Computed values

| Compound | Case | Method | Remark | Result |
|---|---|---|---|---|
| initially bare monoclinic ZrO2(-111), after replacing 5.3 O per nm² by 2 Br each | 1.33 nm² cell | r2SCAN+rVV10 | a rebuilt layer, which a real surface needn't reach | mean Bader charge of added Br bonded to 2 Zr -0.61 e; mean Br-Zr bond length for added bromine bonded to 2 Zr 2.797 angstrom |
| hydroxylated α-quartz SiO2(0001) (9.7 geminal silanols/nm²) after adsorption of 0.7 HCl/nm² | 1.44 nm² cell | r2SCAN+rVV10 | - | mean Bader charge of added H bonded to 1 Cl 0.42 e; mean H-Cl bond length for added hydrogen bonded to 1 Cl 1.333 angstrom |
| clean Pt(110) surface after uptake of 4.6 Cl atoms/nm² | 0.87 nm² cell | r2SCAN+rVV10 | its electronic state is in doubt; r2SCAN+rVV10's magnetism here may be an artefact | mean Bader charge of added Cl bonded to 2 Pt -0.32 e; mean Cl-Pt bond length for added chlorine bonded to 2 Pt 2.369 angstrom |
| clean NiAl(110) surface after uptake of 26.0 H atoms/nm² | 0.92 nm² cell | r2SCAN+rVV10 | a rebuilt layer, which a real surface needn't reach | mean Bader charge (added H bonded to 1 Al and 1 Ni) -0.53 e; mean H-Al bond length (added H bonded to 1 Al and 1 Ni) 1.784 Å; mean H-Ni bond length (added H bonded to 1 Al and 1 Ni) 1.559 Å |
| clean Ir(100) surface after uptake of 10.2 H atoms/nm² | 1.18 nm² cell | r2SCAN+rVV10 | - | mean Bader charge of added H bonded to 2 Ir -0.14 e; mean H-Ir bond length for added hydrogen bonded to 2 Ir 1.787 angstrom |
| Ru(0001) slab with a (2×2) O_hcp adlayer at ¼ ML and 11.9 added Cl adatoms per nm² | 1.01 nm² cell | r2SCAN+rVV10 | a rebuilt layer, which a real surface needn't reach | mean Bader charge of added Cl bonded to 1 Ru -0.41 e; mean Cl-Ru bond length for added chlorine bonded to 1 Ru 2.284 angstrom |
| otherwise bare NiSi(010) slab (Pnma, with b the smallest lattice parameter) carrying 3.5 I adatoms per nm² | 1.13 nm² cell | r2SCAN+rVV10 | a rebuilt layer, which a real surface needn't reach; the starting surface has a lower form | mean Bader charge (added I bonded to 1 Ni and 1 Si) -0.39 e; mean I-Ni bond length (added I bonded to 1 Ni and 1 Si) 2.781 Å; mean I-Si bond length (added I bonded to 1 Ni and 1 Si) 2.648 Å |
| amorphous HfO2 with a starting OH coverage of 6.7 nm⁻² and an adsorbed HF loading of 0.8 nm⁻² | 1.20 nm² cell | r2SCAN+rVV10 | a rebuilt layer, which a real surface needn't reach; one patch of a glass that a learned potential made | mean Bader charge of added F bonded to 1 Hf -0.77 e; mean F-Hf bond length for added fluorine bonded to 1 Hf 1.981 angstrom |